We ran PBE0-D3(BJ) on r2SCAN+rVV10 geometries on the reaction La-O + HF → La-F + H-O of one molecule with one La-O bond in amorphous-phase La<sub>2</sub>Hf<sub>2</sub>O<sub>7</sub> (local geometry of one site picked for a low-energy final state: 2.28 Å bond from the attacked La (7 O ligands) to the leaving O (bound to 3 La, angles to the bond 91° and 147°)) (remark: a learned potential made the glass; the molecule falls apart with no barrier) and found that its calculated gap of the cell at Γ (in the product) is 6.09 eV. When the reaction B-O + H2S → B-SH + H-O of one molecule with one B-O bond in borophosphosilicate glass with three B and two P to 14 Si (modelled as Si28B6P4O75) (at one 1.38 Å bond picked as typical, with the attacked B bonded to 3 O, and the leaving O to 1 B and 1 P at an angle of 142° to the bond) is calculated with PBE0-D3(BJ) on r2SCAN+rVV10 geometries (remark: the glass is a bond-switching model), the calculated gap of the cell at Γ (before the molecule comes) is 7.81 eV, the calculated gap of the cell at Γ (with the molecule beside it, before it reacts) is 6.42 eV, the calculated gap of the cell at Γ (at the transition state) is 7.40 eV and the calculated gap of the cell at Γ (in the product) is 6.87 eV. We ran r2SCAN+rVV10 on the reaction Sr-O + H2 → Sr-H + H-O of one molecule with one Sr-O bond in amorphous SrTiO3 (at one 2.48 Å bond picked as typical, with the attacked Sr bonded to 6 O, and the leaving O to 1 Ti and 3 Sr at angles of 99°, 110° and 149° to the bond) (remark: a learned potential made the glass; reducing the cations instead may be far more favourable; the attacked bond doesn't fully break) and found that its calculated gap of the cell at Γ (at the transition state) is 3.07 eV and its calculated gap of the cell at Γ (in the product) is 3.00 eV. When the reaction Si-O + HF → Si-F + H-O of one molecule with one Si-O bond in amorphous-phase CaMgSi<sub>2</sub>O<sub>6</sub> (at one 1.6 Å bond picked as typical, with the attacked Si bonded to 4 O, and the leaving O to 1 Si, 1 Mg and 1 Ca at angles of 118° and 144° to the bond) is calculated with r2SCAN+rVV10 (remark: a learned potential made the glass), the calculated gap of the cell at Γ (before the molecule comes) is 4.63 eV.